Calculated properties

GaAlSb2 (P-4m2, no. 115), Ba(Ga) defect, atomically ordered alloy / HSE (remark: this charge state isn't settled) / distance from the Ba atom to its nearest neighbour, Sb (charge +1): 3.16 Å / displacement of the Ba atom from the lattice site (charge +1): 1.22 Å